Computed values

a single B adatom on bare NiSi(010), in the setting Pnma, whose b is the shortest axis by RPBE (remark: not checked against measurements; it lies within the top layers, so is no ordinary adatom; probably depends on the cell's size; the thin slab distorts; the surface is metastable, as it has a lower form) → adsorption energy from the free atom (negative if bound) -5.558 eV
a single W adatom on Ta(110) with Ag in a quarter of its top layer by RPBE (remark: the same calculation in r2SCAN+rVV10 missed its lab check on metal adatoms; the added element's arrangement is assumed) → adsorption energy from the free atom (negative if bound) -5.427 eV
single Rh atom adsorbed on monolayer 1T-ZrS2 by GGA-PBEsol (remark: the same calculation in r2SCAN+rVV10 missed its lab check on metal adatoms) → adsorption energy from the free atom (negative if bound) -5.779 eV
isolated Co adatom on a pseudomorphic Ir monolayer on Cu(111) by GGA-PBEsol (remark: the same calculation in r2SCAN+rVV10 missed its lab check on metal adatoms; probably depends on the cell's size; the added element's arrangement is assumed) → adsorption energy from the free atom (negative if bound) -4.603 eV
a single Mn adatom on monolayer MoS2 under 3% of biaxial tension by r2SCAN+rVV10 (remark: this method missed its lab check on metal adatoms; may depend on the cell and k-mesh; functionals disagree on its spin) → adsorption energy from the free atom (negative if bound) -1.465 eV
a single Mg adatom on bare TiC(100) by rev-vdW-DF2 (remark: the same calculation in r2SCAN+rVV10 missed its lab check on metal adatoms) → adsorption energy from the free atom (negative if bound) -0.862 eV
Au/GaAs(110) (single adatom, bare surface) by rev-vdW-DF2 (remark: the same calculation in r2SCAN+rVV10 missed its lab check on metal adatoms) → adsorption energy from the free atom (negative if bound) -2.245 eV
Mn/NiAl(110) (single adatom, bare surface) by rev-vdW-DF2 (remark: the same calculation in r2SCAN+rVV10 missed its lab check on metal adatoms) → adsorption energy from the free atom (negative if bound) -2.696 eV
F monomer on Al(110) by RPBE (remark: not checked against measurements) → adsorption energy from the free atom (negative if bound) -5.287 eV
isolated Mo adatom on Ag(111) under 3% biaxial tensile strain by RPBE (remark: the same calculation in r2SCAN+rVV10 missed its lab check on metal adatoms) → adsorption energy from the free atom (negative if bound) -1.444 eV
V monomer on V(110) by r2SCAN+rVV10 (remark: this method missed its lab check on metal adatoms; functionals disagree on its spin; the slab's magnetism may be an artefact) → adsorption energy from the free atom (negative if bound) -4.227 eV
Pb monomer on Ni(111) by r2SCAN+rVV10 (remark: this method missed its lab check on metal adatoms) → adsorption energy from the free atom (negative if bound) -4.134 eV